Co3NiSi2 [Pm] was studied in MACE-MPA-0 (machine-learned potential), where its elastic Debye temperature θD equals 543.2 K. Within MACE-MPA-0 (machine-learned potential), GePb3C3Sn [Pmm2] is found to have an elastic Debye temperature θD of 244.5 K.